DFT results

r²SCAN+rVV10 run on YbSnBr4 (space group P2/m) finished: conduction-band effective mass = 0.85 m₀